orthorhombic PbGe₃ [No. 63] / DFT (PBE) / calculated E_gap: 0.0 eV